Calculated properties

r2SCAN+rVV10 predicts that Sc-doped tetragonal (P42/nmc) HfO$_{2}$ with Sc on 6.25% of cation sites and compensating vacancies on 1.56% of O sites (clamped to the polar phase's (111) plane at +3% biaxial strain, in its own lowest orientation, one quasi-random Hf30Sc2O63 cell) (remark: this method missed its lab check; the tetragonal cell is distorted, and is tetragonal only on average) has an energy relative to the polar Pca21 film of 5.0 meV per formula unit. r2SCAN predicts that an O atom (of a hydroxyl; neighbours In at 2.15 Å (which has 6 O), In at 2.16 Å (6 O); H at 0.969 Å; 0.97 Å from the defect) at interstitial H (charge +1; as a hydroxyl; nearest metals In at 2.5 Å, In at 2.6 Å, In at 2.8 Å, Ga at 2.9 Å and In at 3.0 Å) in a-In-Ga-O (cation ratio In:Ga = 2:1) (remark: not checked against measurements; a learned potential made the glass; includes a lasting rearrangement of the glass; without the cell's charged background, about 0.2 eV higher per unit of positive charge; with the core hole its sign may differ) has an initial-state O 1s binding-energy shift (relative to its element's mean in the defect-free film) of 0.81 eV and an initial-state O 1s binding-energy shift (relative to the same atom without the defect) of 0.93 eV. r2SCAN+rVV10 on rescaled rev-vdW-DF2 geometries predicts that a ferromagnetic Ni(100) slab with one Mg-for-Ni substitution 5.2 Å below the surface (remark: the same calculation in rev-vdW-DF2 missed its lab check on pure metals) has a substitution energy (Mg taken from solid Mg, Ni returned to ferromagnetic solid Ni) of 0.06 eV. r2SCAN+rVV10 predicts that the 2D heterojunction of monolayer GaS and polar α-In$_{2}$Se$_{3}$-structured monolayer Ga$_{2}$Te$_{3}$ (2×2 on √3×√3 cells, rotated by 30°, the polar layer strained to fit, as the polar layer's dipole switches from away from GaS to toward it) (remark: not checked against measurements) has a change in energy of 0.58 meV/Å², a change in the electrostatic potential step (vacuum above minus below) of 1.664 V and a change in the mean electrostatic potential at GaS's atoms relative to the polar layer's of 0.811 V.